We ran PBE on MgZn3O4 [Pm] and found that its effective mass of electrons is 0.21 m₀.
When GeSb₂S₄ [R3m, #160] (+1.5% biaxial strain parallel to (0001)) is calculated with rev-vdW-DF2 (remark: doubtful: the gap is so narrow that the bands may be inverted), the effective mass of electrons is 0.38 m₀.
We ran LDA on Pt2Ge [P63/mmc] (on the lattice of Co2Ge) and found that its electronic density of states near the Fermi level (within about 0.2 eV) is 0.400 states/eV per atom.
We ran MACE-MPA-0 (machine-learned potential) on TiSi [Cmmm, #65] (-3.6% uniaxial strain parallel to [001]) and found that its strain energy is 7.664 meV per atom and its σ_uniaxial (tensile > 0) is -4.620 GPa.
When Mg₃BiPAs₂ [P-6m2, #187] is calculated with r²SCAN, the volume per atom is 29.5 A^3/atom.
We ran HSE06 on In₂PAs [P3m1, #156] and found that its theoretical minimum direct band gap is 0.990 eV.
When InGa₂AlO₆ [R3, #146] (-1% biaxial strain parallel to (0001)) is calculated with HSE06@PBE, the theoretical minimum direct band gap is 4.216 eV.
We ran r²SCAN on CsMnNiF6 [Imma] and found that its maximum atom-resolved spin moment is 3.780 μB.
We ran rev-vdW-DF2 on CuZnO₂ [P4/nmm, #129] and found that its formation energy from the elements is -0.86 eV atom⁻¹.
We ran MACE-MPA-0 (machine-learned potential) on TlGaPAs [Pmm2, #25] (+1.5% biaxial strain parallel to (001)) (remark: without LO-TO splitting) and found that its highest optical phonon frequency at Γ is 275 cm-1.
We ran PBE on Hf₇Nb₂ [P-6m2, #187] and found that its volumetric mass density is 12.32 g cm⁻³, its ⟨d_NN⟩ is 2.917 Å, its length of lattice vector a is 4.944 Å, its unit-cell parameter c is 9.140 Å and its d_avg (Hf site to first-shell neighbours) is 3.153 Å.
When PbSn4SeTe4 [I4/mmm] (+1% biaxial strain in the (001) plane) is calculated with MACE-MPA-0 (machine-learned potential), the strain energy is 2.017 meV per atom and the mean in-plane stress (negative in compression) is 0.977 GPa.